DFT results

Calculations on the reaction Mo(PhEt)2* + O* → Mo(cyclo[C(CHCH3)CHCHCHCHCH])(PhEt)* + OH* on Mo(110) precovered with 9.1 O per nm² (1.75 nm² cell, PhEt: ethylbenzene) with harmonic transition-state theory on r2SCAN+rVV10//rev-vdW-DF2 (remark: the same calculation in rev-vdW-DF2 missed its lab check on clean surfaces' barriers; includes a transfer of charge that depends on the cell, and is probably overstated; may be too fast, as any rise to the separated fragments isn't counted) yield a log10 of the forward rate constant in site⁻¹ s⁻¹ at 200 °C and unit coverages of -9.4, a log10 of the forward rate constant in site⁻¹ s⁻¹ at 300 °C and unit coverages of -5.6 and a log10 of the forward rate constant in site⁻¹ s⁻¹ at 400 °C and unit coverages of -3.0.